alpha-cristobalite SiO<sub>2</sub> (101) surface carrying 4.9 × 10¹⁴ single silanols/cm², band of the C-C stretch of CH bonded to two C and Ru (mixed with the bend of CH bonded to two C and Ru; the higher in wavenumber of 2 such; 2 modes per cell) at the reacting site after the step O-H* + RuCpEt(CO)2 → O-Ru(C5H5)(CO)2* + C2H6, slab model with a cell area of 1.6 nm² / rev-vdW-DF2 (remark: the product may have lower forms) / average length of the stretching bonds 1.433 Å